Simulation summary

Compound	Space group	System	Method	Theoretical band-gap energy [eV]	experimental value
Y2AuMg	Fm-3m	-1% biaxial strain in the (111) plane	HSE06	0.00	-
TiCo	Pm-3m	+1% biaxial strain in the (110) plane	BEEF-vdW	0.00	unstrained TiCo (Pm-3m): band gap = 0 eV (a metal, no gap)